DFT results

CrHf<sub>5</sub>O<sub>36</sub>Sr<sub>24</sub> (#147) was studied in r2SCAN0, where its crystal density equals 5.97 g cm⁻³ and its energy above the lowest-energy combination of other phases equals 69 meV per atom.

Within DFT-r2SCAN, Na3LuF6 (R3) is found to have a crystal density of 4.22 g cm⁻³, an energy above the lowest-energy combination of other phases of 42 meV per atom and a cohesive energy of 4.78 eV per atom.